Q: What does HSE06 on r²SCAN geometries give for an O atom (bonded to 1 In, 2 Ga and 1 Zn; 3.22 Å from the defect) at interstitial H (charge -1; as a hydroxyl; nearest metals Ga at 2.4 Å, Ga at 2.4 Å, In at 2.8 Å, Ga at 2.9 Å and Ga at 3.0 Å) in amorphous oxide with a metal composition of In:Ga:Zn = 1:2:1 (remark: such values missed their lab check; a learned potential made the glass; it may ionize in a larger cell; metals trap two of the electrons, and in HSE06 such forms are almost never as stable as charge +1; includes a lasting rearrangement of the glass)?
A: The ¹⁷O quadrupolar coupling constant C_Q is 2.12 MHz.

Q: What does LAK on r²SCAN geometries give for an O atom (bonded to 3 Ga; 2.88 Å from the defect) at an O vacancy holding two H (charge 0; as two H on metals; the missing O was bonded to 1 In and 2 Ga; nearest metals Ga at 2.0 Å, In at 2.0 Å, Ga at 2.4 Å, Ga at 3.0 Å and Ga at 3.2 Å) in amorphous ternary oxide containing indium and gallium in a mole ratio of 1 to 5 (remark: such values missed their lab check; a learned potential made the glass)?
A: The ¹⁷O quadrupolar coupling constant C_Q is 3.80 MHz.

Task: estimate the r2SCAN meta-GGA result for an O atom (bonded to 1 In and 2 Ga; 2.76 Å from the defect) at an O vacancy holding one H (charge +1; as H on metal; the missing O was bonded to 2 Ga and 1 Zn; nearest metals Ga at 1.8 Å, Zn at 1.9 Å, Ga at 2.8 Å, Ga at 3.2 Å and In at 3.5 Å) in amorphous oxide with a metal composition of In:Ga:Zn = 10:1:1 (remark: such values missed their lab check; a learned potential made the glass).
Answer: ¹⁷O quadrupolar coupling constant C_Q 6.40 MHz and η (EFG) 0.09

Q: What does optB88-vdW//rev-vdW-DF2 give for the reaction CCHCHCHC* → CCHCCHC* + H* on Si-terminated TiSi(210) (axes b < c < a) (remark: not checked against measurements)?
A: The reaction energy E_rxn, non-interacting separate adsorbates is 0.41 eV.

Q: What does optB88-vdW//rev-vdW-DF2 give for the reaction AlHF2* → AlHF* + F* on Al-terminated NiAl(100) (remark: the same calculation in rev-vdW-DF2 missed its lab check)?
A: The E_a from the adsorbed reactant is 0.44 eV and the transition-state level on the energy profile, with the gas-phase reactant as zero is -2.13 eV.

Q: What does r²SCAN+rVV10 give for Y-doped tetragonal (P42/nmc) HfO2 with Y on 12.5% of cation sites and compensating vacancies on 3.12% of O sites (on a (111) polar-phase template at -2% epitaxial strain, in its own energetically favored orientation, one Hf28Y4O62 quasirandom configuration) (remark: the tetragonal cell is distorted, and is tetragonal only on average)?
A: The density is 9.970 g/cm^3 and the ω_eff of the polar phonons is 205 cm-1.

Task: estimate the r2SCAN meta-GGA result for an O atom (bonded to 1 Ga and 3 Zn; 2.78 Å from the defect) at interstitial H (charge -1; as H on metal; nearest metals Zn at 1.7 Å, Ga at 1.9 Å, Zn at 2.1 Å, Ga at 2.4 Å and Zn at 2.9 Å) in amorphous oxide with a metal composition of In:Ga:Zn = 1:3:6 (remark: not checked against measurements; a learned potential made the glass; usually not the lowest form at this charge; without the cell's charged background, about 0.2 eV higher per unit of positive charge; with the core hole its sign may differ).
Answer: O 1s binding energy shift without final-state effects, relative to the O average in the defect-free film 0.56 eV and defect-induced initial-state shift in the O 1s binding energy of the same atom 0.16 eV

Q: What does HSE06 hybrid DFT give for P on Si's site near the interface of SiO2 on Si(001) (model 3) (d = 1.5 Å from interface 2 into a-SiO2, local coordination 4 × O) (remark: one site in one model; one charge is only metastable; includes a wider rearrangement of the stack; this method missed its lab check)?
A: The thermodynamic transition level ε(+1/0) relative to the Si valence band maximum is 1.53 eV, the E_C − E_t (+1/0, Si) is -0.41 eV, the ε(+1/0) − E_VBM, a-SiO2 is 5.59 eV and the depth of the (+1/0) defect level below the conduction band edge of amorphous SiO2 is 1.88 eV.

Q: What does HSE06 hybrid DFT give for Sn on In's site next to interstitial O in bixbyite In2O3 (space group Ia-3) (in its lowest form at each charge) (remark: not checked against measurements)?
A: The thermodynamic transition level ε(+1/-1) relative to the valence band maximum at a hydrostatic volumetric strain of -1.5% is 2.060 eV, the thermodynamic transition level ε(+1/-1) relative to the valence band maximum at a hydrostatic volumetric strain of +1.5% is 2.074 eV, the (+1/-1) transition level above the valence band maximum under -2% biaxial (001) in-plane strain, for the lowest-energy orientation is 2.062 eV, the (+1/-1) transition level above the valence band maximum under +2% biaxial (001) in-plane strain, for the lowest-energy orientation is 2.074 eV, the Fermi level above E_V at which the stable charge state changes between +1 and -1, for the lowest-energy defect orientation at -1% strain under uniaxial stress along [110] is 2.060 eV and the Fermi level above E_V at which the stable charge state changes between +1 and -1, for the lowest-energy defect orientation at +1% strain under uniaxial stress along [110] is 2.075 eV.

Task: estimate the HSE06-D3(BJ)//r²SCAN+rVV10 result for the reaction O-AlMe2* + iPrOH → O-AlMe(OiPr)* + CH4 (co-reactant's ligand exchange; following O-H* + AlMe3 → O-AlMe2* + CH4; the grafted Al is bonded to one O and one OH of the surface) on SiO2(101) (α-cristobalite, 4.9 single silanols/nm²) (A_cell = 1.63 nm²) (remark: r2SCAN+rVV10 missed its lab check on barriers).
Answer: E_a (from the adsorbed state) 0.94 eV, E_TS relative to the separated reactants -0.16 eV and backward activation energy from the adsorbed product complex 1.18 eV

Task: estimate the r²SCAN+rVV10 result for the reaction BCl3 → BCl2* + Cl* (dissociative adsorption) on bare Co(0001) (0.84 nm² cell) (remark: this method missed its lab check on barriers).
Answer: activation barrier from the adsorbed state 0.03 eV, transition state energy with respect to the isolated reactants -1.42 eV, ΔE‡_rev 0.65 eV and max(E_j − E_i) over all states i and later states j of the reaction path 0.03 eV

Task: estimate the DFT (PBEsol) result for N diffusion along the coincidence interface of Mo(110) with N-terminated wurtzite AlN(000-1) (periodic interface cell with 6:5 surface cells, 19.5° between the lattices, AlN strain 1.4% × -0.6%) (remark: the same calculation in r2SCAN missed its lab check; an idealized interface).
Answer: Q = E_f + E_m along [-111] (E_f = 0 if no defect must form) 1.87 eV, Q = E_f + E_m along [1-12] (E_f = 0 if no defect must form) 1.94 eV, activation energy difference relative to bulk diffusion, along the easiest direction 1.08 eV and activation energy in the easiest direction minus the bulk value, plus the segregation energy -0.34 eV

Q: What does DD-PBE0 on HSE06 geometries give for In_Ga–V_Ga in GaN (charge -1, spin 1, about Cs symmetry, nucleus: N with 3 Ga at 1.92 to 1.93 Å, with the most spin, mean of 2 alike)?
A: The isotropic ¹⁴N hfcc is 17.4 MHz, the ¹⁴N anisotropic hyperfine constant b (A∥ = a + 2b) is 18.4 MHz, the ¹⁴N NQCC is 3.77 MHz and the spin-up minus spin-down electron count in the atom's Voronoi cell is 0.802 electrons.

Q: What does HSE06 on r²SCAN geometries give for an O atom (bonded to 1 In and 2 Ga; 3.36 Å from the defect) at an O vacancy with one H 3.8 Å away (charge -1; as H on metal; the missing O was bonded to 3 Ga; the metals nearest to the vacant site are Ga at 1.4 Å, In at 2.1 Å, Zn at 2.4 Å, Ga at 3.3 Å and Ga at 3.4 Å) in amorphous oxide with a metal composition of In:Ga:Zn = 1:3:2 (remark: such values missed their lab check; a learned potential made the glass; metals trap two of the electrons, and in HSE06 such forms are almost never as stable as charge +1)?
A: The ¹⁷O quadrupolar coupling constant C_Q is 5.78 MHz.

Q: What does HSE06 on r²SCAN geometries give for a Ga atom (bonded to 4 O at 1.81 to 1.87 Å) in amorphous ternary oxide containing indium and gallium in a mole ratio of 1 to 2 (defect-free quenched configuration #4) (remark: such values missed their lab check; a learned potential made the glass)?
A: The gallium-71 quadrupolar coupling C_Q is 19.2 MHz.

Q: What does r2SCAN meta-GGA give for HfSi2 (space group Cmcm) (C49-type, c < a < b, uniaxial tensile stress along [010], other stress components zero)?
A: The true stress σ at a tensile strain of 1% is 1.57 GPa, the true stress σ at a tensile strain of 2.5% is 3.82 GPa, the true stress σ at a tensile strain of 5% is 7.30 GPa, the true stress σ at a tensile strain of 7.5% is 10.3 GPa, the true stress σ at a tensile strain of 10% is 12.9 GPa and the true stress σ at a tensile strain of 12.5% is 15.3 GPa.

Q: What does PBEsol on rescaled r²SCAN geometries give for decohesion at a (100) layer of silicon atoms substituting for titanium in TiN (space group Fm-3m) (Si sheet, 2.79 per nm² or 1 per 4 primitive cells of the plane, charge-balanced cell, separation between atomic planes 2.12 Å apart, outermost atoms Ti and N on either side) (remark: not checked against measurements)?
A: The change in work of separation per Si solute atom vs. the undoped crystal, without surface relaxation is -0.06 eV, the rigid-block cohesive strength estimated at the separation of maximum traction in r2SCAN is 34.4 GPa and the relative change in peak traction compared with the pure crystal, estimated at the r2SCAN peak opening is 2.6 %.

Q: What does binary-encounter-Bethe (BEB) theory on G0W0 levels//ωB97X-D3(BJ) give for gaseous ZnEt(nBu) (name: butyl(ethyl)zinc) (remark: not checked against measurements)?
A: The ⟨σ_ion v⟩ for Maxwellian electrons at kT_e = 2 eV is 5.4e-16 m³/s, the ⟨σ_ion v⟩ for Maxwellian electrons at kT_e = 3 eV is 4.3e-15 m³/s, the ⟨σ_ion v⟩ for Maxwellian electrons at kT_e = 5 eV is 2.8e-14 m³/s and the ⟨σ_ion v⟩ for Maxwellian electrons at kT_e = 10 eV is 1.5e-13 m³/s.

Task: estimate the r²SCAN ΔSCF result for Al_Ga–Zn_Ga in monoclinic Ga2O3 (charge -1, on the Ga site with 6 O at 1.94 to 2.07 Å, atom: Zn with 6 O at 1.99 to 2.23 Å, part of the defect) (remark: such values missed their lab check, which had only other elements).
Answer: ΔE_B(Zn 2p) relative to Zn_Ga (q = -1) 0.05 eV, initial-state term of ΔE_B(Zn 2p) (reference: Zn on the Ga site, defect charge -1) 0.04 eV and final-state relaxation contribution to the Zn 2p BE shift (reference: Zn on the Ga sublattice at charge -1) 0.01 eV

Task: estimate the RPBE//rev-vdW-DF2 result for PH3(ads) → PH2(ads) + H(ads) on Al/Cu-terminated η2-CuAl(001) in the b < c < a axis setting (remark: not checked against measurements).
Answer: reaction energy E_rxn, non-interacting separate adsorbates -0.71 eV

Task: estimate the r2SCAN meta-GGA result for a Zn atom (bonded to 4 O; 3.44 Å from the defect) at an O vacancy (charge 0; the missing O was bonded to 3 In and 1 Zn; nearest metals In at 1.7 Å, In at 2.2 Å, Zn at 2.3 Å, In at 2.7 Å and Zn at 3.4 Å) in amorphous In-Zn oxide (In:Zn = 2:1) (remark: such values missed their lab check; a learned potential made the glass; it may ionize in a larger cell).
Answer: electric quadrupole interaction constant C_Q(⁶⁷Zn) 26.7 MHz and η (EFG) 0.31

Task: estimate the r2SCAN meta-GGA result for an O atom (bonded to 2 In and 1 Ga; 3.53 Å from the defect) at an O vacancy (charge +2; the missing O was bonded to 1 In and 3 Zn; nearest metals Zn at 1.9 Å, Zn at 2.4 Å, Zn at 2.4 Å, In at 2.6 Å and Zn at 3.1 Å) in amorphous oxide with a metal composition of In:Ga:Zn = 2:1:2 (remark: such values missed their lab check; a learned potential made the glass).
Answer: ¹⁷O quadrupolar coupling constant C_Q 5.21 MHz and η (EFG) 0.56

Task: estimate the LAK on r²SCAN geometries result for an O atom (bonded to 3 In and 1 Ga; 3.14 Å from the defect) at an O vacancy (charge 0; the missing O was bonded to 1 Ga and 3 Zn; nearest metals Ga at 1.6 Å, Zn at 1.7 Å, Zn at 1.9 Å, Zn at 2.4 Å and Zn at 3.4 Å) in amorphous oxide with a metal composition of In:Ga:Zn = 2:1:3 (remark: such values missed their lab check; a learned potential made the glass).
Answer: ¹⁷O quadrupolar coupling constant C_Q 2.28 MHz

Task: estimate the DD-r²SCAN result for Ge_Al–N_O in sapphire (Al2O3) (lowest-energy structure taken separately for each charge) (remark: not checked against measurements).
Answer: donor level (1+/0) above E_v 3.14 eV, pressure coefficient of ε(+1/0) − E_V -3 meV/GPa and pressure coefficient of E_C − ε(+1/0) 53 meV/GPa

Task: estimate the r²SCAN+rVV10 with HSE06 band edges result for the point defect Pd_Ge in ordered GeSe0.25S0.75 (space group P-1) (ordered alloy, Wyckoff 2i, coordinated by 2 S and 1 Se at an average distance of 2.48 Å, most favourable growth limit, chemical potentials relative to the elemental phases of -0.94 eV (Pd) and 0 eV (Ge)) (remark: the defect may not keep this charge in a larger cell; not checked against measurements).
Answer: formation energy in the +1 charge state with the Fermi level at the valence band maximum 1.65 eV

Task: estimate the RPBE on r²SCAN geometries result for dissolved K in Ru (space group P63/mmc) (remark: the same calculation in r2SCAN missed its lab check on differences between solutes).
Answer: activation energy for vacancy-mediated diffusion at equilibrium, referenced to the most stable site 3.62 eV

Task: estimate the r²SCAN+rVV10 result for a C atom (in C4H13N2Si; bonded to 3 H and C; one of 3 alike) of the adsorbed product of the step N-SiH2(NHtBu)* + NH2 → N-SiH(NH2)(NHtBu)* + H (earlier: SiH2(NHtBu)2 binds at N-H and loses NHtBu as tBuNH2) on β-Si3N4(0001) with 6.0 NH2 and 6.0 NH per nm² (coverage 0.67 per nm²) (remark: the product may have lower forms).
Answer: r(C-H) 1.09 Å, d_C-C 1.53 Å and z coordinate relative to the highest non-hydrogen atom of the slab without adsorbate 3.7 Å

Q: What does RPBE give for an isolated Bi adatom on Mo(100) (remark: the same calculation in r2SCAN+rVV10 missed its lab check on barriers)?
A: The E_a for hopping along the fast-diffusion direction is 0.821 eV.

Q: What does PBEsol ΔSCF on HSE06 geometries give for an N atom (bonded to 1 Si at 1.77 Å and 3 Ga at 1.94 to 2.00 Å; bonded to the added Si; 1.5 Å into the GaN from the interface at the Ga face (0001) of GaN) at a Ga dangling bond (backed by three N) with Si in place of the Ga (charge +1; spin moment 1 μB; 0.8 Å into the GaN from the interface at the Ga face (0001) of GaN) in a stack of SiO2 on the polar faces of GaN (remark: atoms' shifts narrowly missed their lab check; one small model of the interface)?
A: The initial-state contribution to the N 1s core-level shift relative to the same atom without the defect is 0.97 eV and the ΔE_B^final(N 1s), screening term only, vs. the same atom without the defect is 0.01 eV.

Task: estimate the HSE06 hybrid DFT result for the point defect Pd_Hf in ordered Hf0.5Zr0.5O2 (space group P-1) (chemically ordered alloy).
Answer: distance between Pd and its nearest neighbor O in the 0 charge state 1.93 Å, distance of the Pd atom from the lattice site, charge 0 0.30 Å, distance between Pd and its nearest neighbor O in the -1 charge state 1.96 Å, distance of the Pd atom from the lattice site, charge -1 0.30 Å, distance between Pd and its nearest neighbor O in the -2 charge state 1.96 Å and distance of the Pd atom from the lattice site, charge -2 0.79 Å

Q: What does r²SCAN+rVV10 give for AlN in the NaCl (B1) structure containing 8.33% magnesium and 4.17% vanadium on the metal sites (fully relaxed Al42Mg4V2N48 supercell, one special quasi-random structure)?
A: The average Bader charge per Al atom is 2.54 e, the average Bader charge per V atom is 2.06 e, the average Bader charge per Mg atom is 1.71 e and the average Bader charge per N atom is -2.45 e.

Task: estimate the HSE06 hybrid DFT result for Ca on Al's site next to Ti on Al's site in wurtzite AlN (space group P63mc) (charge -1, spin 1/2, about Cs symmetry, nucleus: Al with 4 N at 1.86 to 1.90 Å, 3.15 Å from the atom with the most spin, mean of 2 alike).
Answer: ²⁷Al quadrupolar coupling constant 2.33 MHz, quadrupole asymmetry parameter 0.61, spin-up minus spin-down electron count in the atom's Voronoi cell 0.005 electrons, atomic s spin population ρ_s (PAW sphere) 0.001 electrons, N_p↑ − N_p↓ in the atom's PAW sphere 0.002 electrons and d contribution to the site's PAW-sphere spin magnetisation 0.001 electrons